Simulation summary

Pb2(HF2)(PF6)F2 (space group P-1) by r2SCAN+rVV10 -> heat of formation -2.63 eV/atom
Ca2YAgSe4 (space group P2/m) by r2SCAN+rVV10 (remark: without LO-TO splitting) -> highest optical phonon frequency at Γ 252 cm^-1
YAg3Se3 (space group R-3) by r²SCAN -> Frohlich constant for electrons 0.646, polaron binding energy E_pol (electron) 14 meV, e⁻ polaron eff. mass 0.18 m0, mean LO phonon frequency ω_LO 22 meV
CaTi2O5 (space group Pbam), at 600 K by r²SCAN -> frequency below which phonons contribute 50% of κ_L in 100 nm grains 90 cm^-1, frequency below which phonons contribute 90% of κ_L in 100 nm grains 404 cm^-1
ZrGeO4 (space group I41/a), O 1s core level by HSE -> core-electron binding energy (CEBE) measured from the VB top 526.88 eV
Sr2GaGeN (space group P21/m) by r2SCAN with spin–orbit coupling (remark: The undoped crystal's own electrons and holes change the coefficient by 10 μV/K or more up to 10¹⁸ per cm³ at 300 K, up to 10¹⁹ at 600 K and up to 10²⁰ at 900 K, and the second set's often at heavier doping and lower temperature too. Those values hang on the gap, and on giving electrons and holes the same relaxation time. r2SCAN usually makes a gap too narrow. HSE06 gives these bands a gap of 0.50 eV) -> intrinsic S at room temperature 200 μV K⁻¹, intrinsic S at 600 K 127 μV K⁻¹, intrinsic S at 900 K 105 μV K⁻¹
RbSbS2 (space group P-1), electron transport by HSE06 with spin–orbit coupling -> Seebeck coefficient at room temperature and a carrier concentration of 1e+18 cm⁻³ -635 μV K⁻¹, Seebeck coefficient at room temperature and a carrier concentration of 1e+19 cm⁻³ -437 μV K⁻¹, Seebeck coefficient at room temperature and a carrier concentration of 1e+20 cm⁻³ -243 μV K⁻¹, Seebeck coefficient at room temperature and a carrier concentration of 1e+21 cm⁻³ -73 μV K⁻¹
Cd2ZnSe2S (space group Cmc21), at 300 K by r2SCAN+rVV10 -> frequency below which phonons contribute 50% of κ_L in 100 nm grains 38 cm^-1, frequency below which phonons contribute 90% of κ_L in 100 nm grains 101 cm^-1
AlB2-type ScB2 by r²SCAN -> 1D u_rms(Sc) at 0 K 0.038 Å, 1D u_rms(B) at 0 K 0.053 Å
Ta2PdS6 (space group C2/m) by r2SCAN with spin–orbit coupling (remark: The undoped crystal's own electrons and holes change the coefficient by 10 μV/K or more up to 10²⁰ per cm³ at 300 K, up to 10²⁰ at 600 K and up to 10²⁰ at 900 K, and the second set's often at heavier doping and lower temperature too. Those values, of which some even have their sign reversed, hang on the overlap, and on giving electrons and holes the same relaxation time. r2SCAN can close a real gap. HSE06 gives these bands a gap of 0.32 eV) -> S (undoped, τ ∝ 1/DOS, 300 K) 60 μV K⁻¹, S (undoped, τ ∝ 1/DOS, 600 K) 59 μV K⁻¹, S (undoped, τ ∝ 1/DOS, 900 K) 54 μV K⁻¹
Lu2V2O7 (space group P1) by r2SCAN+U -> mean on-site force constant Φ_ii of Lu 239 N/m, mean on-site force constant Φ_ii of V 525 N/m, mean on-site force constant Φ_ii of O 204 N/m
antiperovskite Sr3SbN (space group Pm-3m) by r2SCAN+rVV10 and r2SCAN -> Raman efficiency (strongest line) 0 ×10⁻⁹ per cm per sr, Raman efficiency summed over all modes 0 ×10⁻⁹ per cm per sr, average high-frequency dielectric constant ε_∞ 8.24
Cs2Th(AsO4)2 (space group I41/amd) by r²SCAN -> heat of formation -2.30 eV/atom
CaPd(CO3)2 (space group R-3), at 300 K by r²SCAN -> κ_L along a 5.8 W/m-K, κ_ph ∥ b 5.8 W/m-K, lattice thermal conductivity κ_l in the c direction 5.0 W/m-K
BeO (space group P63/m) by r²SCAN -> max. phonon frequency 1130 cm^-1, highest zone-center longitudinal optical phonon frequency 1130 cm^-1, ⟨ω_ph⟩ 617 cm^-1, T_D derived from the average phonon frequency 1183 K, largest phonon band gap 0 cm^-1, E_ZPE 114.7 meV per atom [observed: BeO (P63mc): Debye temperature = 1173 K; BeO (wurtzite, P63mc): zone-centre LO phonon = 1095 cm⁻¹ (single crystal, E1)]
orthorhombic LiGaS2 by r²SCAN -> mean on-site force constant Φ_ii of Li 49 N/m, mean on-site force constant Φ_ii of Ga 189 N/m, mean on-site force constant Φ_ii of S 144 N/m
Li8N2Te (space group I41md) by r²SCAN -> max. thickness-shear k² 3.5 %, maximum clamped-film piezoelectric constant e_31,f 0.39 C/m², max. energy harvesting FoM 1.1 GPa
Ac4Cu3MnO12 (space group Im-3m) by r2SCAN+U (remark: has imaginary modes) -> frequency of the most unstable phonon mode -35 cm^-1
LaPd (space group Cmcm) by r²SCAN -> temperature coefficient of resistivity at room temperature 0.34 % per K, 77 K resistivity 5.1 μΩ-cm, resistivity of a 8 nm nanowire along the most favorable of the three axes at room temperature 27 μΩ-cm, current-weighted electron mean free path at room temperature 5.6 nm, τ_Drude (300 K) 9.1 fs, κ_el at room temperature from the Wiedemann–Franz relation 32 W/m-K
Eu2BN2Br (space group R-3m) by PBEsol+U -> frequency of the highest polar LO mode 1783 cm^-1
LiCrSnS4 (space group Imma), at 600 K by r²SCAN -> intragrain lattice thermal conductivity along a for a grain size of 100 nm 3.3 W/m-K, lattice thermal conductivity along the b axis within a single 100 nm grain 3.1 W/m-K, c-axis κ_ph within one 100 nm crystallite 2.7 W/m-K
CaCo2O4 (space group Pnma) by HSE -> electronic dielectric constant 5.62, refractive index n 2.37, birefringence magnitude 0.166, below-bandgap Fresnel reflectance 0.165, α_e 9.46 Å³ per formula unit
LaV3O9 (space group P21/m) by r²SCAN -> slope of ω(P) for the highest-energy phonon 3.0 cm-1/GPa, γ_i of the highest-frequency mode 0.19, γ_min for phonon modes with ω ≥ 50 cm-1 -0.9, B_0 61 GPa
Mn3TiS6 (space group R3), at 600 K by r²SCAN -> cubic force at classical thermal amplitudes (% of harmonic) 30, % of heat-carrying phonon scattering from 4ph processes 10, percentage of κ_lat carried by phonon coherences 29